| compound | space group | theory | average Bader charge of Zr [e] | average Bader charge of Ta [e] | average Bader charge of Au [e] |
|---|---|---|---|---|---|
| Zr2TaAu | Pmmm | r2SCAN | 1.15 | -0.81 | -1.49 |